crystal  space group  case  method  remark  result
GeH3Cl  Cmc21  -  rev-vdW-DF2  doubtful  hole effective mass (harmonic mean over directions) 1.408 mₑ
SnNi$_{2}$Y$_{2}$  Immm, No. 71  on the lattice of Y2Ni2Al  PBEsol  -  DOS near E$_{F}$ (about ±0.2 eV) 0.770 states/eV per atom